According to r2SCAN+rVV10, H2O adsorbed on a full inhibitor layer of ethanol (bound by EtOH → C2H5O* + ½ H2; 5.4 per nm²) on bare Co(0001) (1.47 nm² cell) (remark: includes a rearrangement of the surface) has a shortest distance from the molecule's O to the surface's Co of 2.12 Å, a shortest distance from the molecule's H to the surface's O of 1.47 Å, a largest relative O–H bond length change (elongation) in the adsorbed molecule of 7 % and an adsorbate net charge from Bader analysis of 0.00 e.